DFT results

crystal; symmetry; system; functional; remark; change in the relaxed work of separation per O atom (its segregation energy from the crystal to the new surface, negative if it embrittles) [eV]; relative change in the relaxed work of separation (from the pure crystal's) [%]; relaxed work of separation (both faces together) [J/m²]
cobalt disilicide; #225; (111) cleavage through a layer of interstitial O, fluorite lattice, O sheet at 2.05 per nm² = 1 per 4 2D primitive cells, neutral cell, interplanar spacing at the cut 1.53 Å, Si termination on both cleaved faces; r²SCAN; not checked against measurements; -1.49; -14.5; 2.87